First-principles data

Task: estimate the r2SCAN with spin–orbit coupling result for AgCl6Li2Tl [R3].
Answer: spin-splitting energy ΔE (VB) 29 meV, α (VB spin splitting) 0.27 eV Å and conduction-electron spin splitting 0.00 meV

Q: What does r2SCAN with spin–orbit coupling give for tetragonal BiOI [P4/nmm]?
A: The spin-splitting energy ΔE (VB) is 0.00 meV, the α (VB spin splitting) is 0.00 eV Å, the conduction-electron spin splitting is 0.00 meV and the coefficient α of the linear-in-k spin splitting in the conduction band is 0.00 eV Å.

Q: What does r2SCAN with spin–orbit coupling give for Sr2LaNbN4 [Pmn21]?
A: The spin-splitting energy ΔE (VB) is 14 meV, the α (VB spin splitting) is 0.20 eV Å and the conduction-electron spin splitting is 0.00 meV.

Q: What does r2SCAN with spin–orbit coupling give for hexagonal O4PY?
A: The spin-splitting energy ΔE (VB) is 0.00 meV and the conduction-electron spin splitting is 0.00 meV.